With r²SCAN, we obtain for a Ga atom (neighbours O at 1.83, 1.86 and 1.86 Å; H at 1.61 Å; nearest metal Zn at 2.85 Å; 1.61 Å from the defect) at an O vacancy holding one H (charge -1; as H on metal; the missing O was bonded to 1 Ga and 2 Zn; nearest metals Ga at 1.8 Å, Zn at 2.0 Å, Zn at 2.7 Å, Ga at 3.0 Å and Ga at 3.3 Å) in amorphous InGaZnO4 (cooled at 3 K/ps) (remark: not checked against measurements; a learned potential made the glass; metals trap two of the electrons, and in HSE06 such forms are almost never as stable as charge +1; includes a lasting rearrangement of the glass; without the cell's charged background, about 0.2 eV higher per unit of positive charge; with the core hole its sign may differ) a Ga 1s binding energy shift in the initial-state approximation, relative to the Ga mean in the pristine film of 0.33 eV and an initial-state gallium 1s core-electron binding energy minus that of the same atom without the defect of 0.54 eV.